Calculated properties

Formula; Case; Method; Remark; Result
amorphous-phase InGaZnO₄; "O atom (bonded to 2 In and 1 Zn; to 2 In, 1 Ga and 1 Zn without the defect; 3.70 Å from the defect) at interstitial H (charge +1; as a hydroxyl; nearest metals Ga at 2.6 Å, In at 2.6 Å, Zn at 2.6 Å, Zn at 2.9 Å and Ga at 3.2 Å)"; LAK on r2SCAN geometries; "such values missed their lab check; a learned potential made the glass; includes a lasting rearrangement of the glass"; ¹⁷O C_Q 3.04 MHz
non-crystalline In–Ga–Zn oxide with [In]:[Ga]:[Zn] = 1:3:2; "O atom (bonded to 1 In, 1 Ga and 1 Zn; 3.89 Å from the defect) at an O vacancy (charge +2; the missing O was bonded to 2 In, 1 Ga and 1 Zn; nearest metals In at 2.1 Å, Ga at 2.2 Å, Zn at 2.5 Å, Zn at 3.6 Å and In at 3.6 Å)"; DFT-r2SCAN; "such values missed their lab check; a learned potential made the glass"; "¹⁷O C_Q 5.15 MHz; electric field gradient asymmetry parameter 0.41"
non-crystalline In–Ga–Zn oxide with [In]:[Ga]:[Zn] = 2:1:2; O atom (bonded to 2 In, 1 Ga and 1 Zn at 1.87 to 2.51 Å), sample 2, generated by quenching, no defect introduced; HSE06 on r2SCAN geometries; "such values missed their lab check; a learned potential made the glass"; ¹⁷O C_Q -1.98 MHz
amorphous In-Ga-Zn oxide (In:Ga:Zn = 1:1:2); "O atom (bonded to 2 In, 1 Ga and 1 Zn; 3.53 Å from the defect) at an O vacancy holding one H (charge -1; as H on metal; the missing O was bonded to 2 In and 2 Zn; nearest metals In at 1.7 Å, Zn at 1.9 Å, Zn at 2.0 Å, Zn at 2.6 Å and Zn at 3.3 Å)"; DFT-r2SCAN; "such values missed their lab check; a learned potential made the glass; it may ionize in a larger cell; metals trap two of the electrons, and in HSE06 such forms are almost never as stable as charge +1; includes a lasting rearrangement of the glass"; "¹⁷O C_Q -3.82 MHz; electric field gradient asymmetry parameter 0.64"
non-crystalline In–Ga–Zn oxide with [In]:[Ga]:[Zn] = 1:4:1; "O atom (bonded to 2 Ga and 1 Zn; 2.83 Å from the defect) at an O vacancy holding one H (charge +1; as H on metal; the missing O was bonded to 1 In and 2 Ga; nearest metals Ga at 1.9 Å, In at 2.5 Å, Ga at 2.9 Å, Ga at 2.9 Å and Ga at 3.3 Å)"; DFT-r2SCAN; "such values missed their lab check; a learned potential made the glass; the sign means little, as η is near 1"; "¹⁷O C_Q 4.88 MHz; electric field gradient asymmetry parameter 0.99"
amorphous oxide of In and Zn in the atomic ratio 1:3; "O atom (bonded to 4 Zn; 2.58 Å from the defect) at an O vacancy holding one H (charge +1; as H on metal; the missing O was bonded to 1 In and 3 Zn; nearest metals Zn at 1.9 Å, In at 2.1 Å, Zn at 2.3 Å, Zn at 2.8 Å and Zn at 3.2 Å)"; HSE06 on r2SCAN geometries; "such values missed their lab check; a learned potential made the glass"; ¹⁷O C_Q -2.02 MHz